Calculated properties

We ran HSE06 on Cu2HgGeTe3Se (Cm) and found that its theoretical band gap is 0.3 eV.
When ordered Bi₂Te₁.₅Se₁.₅ (R3m) is calculated with r2SCAN+rVV10, the theoretical band gap is 0.5 eV.
When Sr₃(BO₃)₂ (R-3c) is calculated with HSE06, the theoretical band gap is 6.4 eV.
We ran G0W0 with spin-orbit coupling on Bi2MgSnO6 (P21/c) and found that its theoretical band gap is 3.8 eV.
We ran r2SCAN on half-Heusler MnPtSn (F-43m) and found that its theoretical band gap is 0.0 eV.
When InTaO₃ (C2/m) is calculated with HSE06, the theoretical band gap is 2.4 eV.
When CaMg₁₅Ge₈Si₈N₃₂ (P1) is calculated with r2SCANh, the theoretical band gap is 3.8 eV.
We ran HSE06 on HgGeS (P2₁/m) and found that its theoretical band gap is 0.9 eV.
We ran HSE06+D3 on BaPbI₄ (C2/m) and found that its theoretical band gap is 3.3 eV.
We ran r2SCAN+rVV10 on La₅Pb₂Sn₂ (Cmce) and found that its theoretical band gap is 0.0 eV.
When Rb₆HgS₄ (P6₃mc) is calculated with DD-RSH-CAM with spin-orbit coupling, the theoretical band gap is 3.7 eV.
When FeCo₆ (I4/mmm) is calculated with r2SCAN, the theoretical band gap is 0.0 eV.
When Tm₆ReO₁₂ (R-3) is calculated with HSE06 (remark: 4f levels left out), the theoretical band gap is 1.6 eV.
When CuGeAsS (R3m) is calculated with HSE06, the theoretical band gap is 0.3 eV.
When TmFe₄Si₂ (P4₂/mnm) (spin polarisation off) is calculated with r2SCAN (remark: 4f levels left out), the theoretical band gap is 0.0 eV.
When Ga4AsP3 (P-43m) is calculated with an optimally tuned hybrid with spin-orbit coupling, the theoretical band gap is 2.0 eV. Experiment gives GaP0.75As0.25 (alloy, F-43m) a band gap of 2.12 eV (300 K, indirect, single-crystal epitaxial film, optical measurement).
When TaO₂Br (Cmcm) is calculated with HSE06, the theoretical band gap is 2.8 eV.
When VTe₄ (P4/mcc) is calculated with HSE06, the theoretical band gap is 0.2 eV.
When BaMgSbF (P4/nmm) is calculated with HSE06, the theoretical band gap is 1.8 eV.
When Cd4SiS6 (Cc) is calculated with HSE06, the theoretical band gap is 2.6 eV. Experimentally, it has a band gap of 2.75 eV (monoclinic).
When P₄Se₄ (P2₁/c) is calculated with HSE06, the theoretical band gap is 2.0 eV.
We ran r2SCAN on Sr₂Ni₂Cu₁₅ (R-3m) and found that its theoretical band gap is 0.0 eV.
We ran HSE06 on KBaPO₄ (Pnma) and found that its theoretical band gap is 6.9 eV.
When LiWO₂(AsO₄) (Pna2₁) is calculated with HSE06, the theoretical band gap is 4.7 eV.